DFT results

titanium platinum germanide Ti2Pt9Ge (P4/mmm, no. 123), neutral v(Pt) (site 1 of 4), 24-atom cell, from the pure elements / rev-vdW-DF2 (remark: doubtful: it includes the strain energy of another functional's geometry) / defect formation enthalpy ΔHf: 0.72 eV
Sr-Rh-Ga compound Sr6RhGa2 (P-62m, no. 189), (10-10) facet, 7.6 Å film / r2SCAN / vacuum work function: 2.52 eV
barium silver gallium germanide BaAg2GaGe (P4/nmm, no. 129) / PET-OMAD-S (machine-learned potential) / E_f: -0.31 eV atom⁻¹
copper selenophosphate (I-42m, no. 121), Sb(P), 1 in 5 / optPBE-vdW (remark: doubtful: it includes the strain energy of another functional's geometry) / substitution energy: -0.21 eV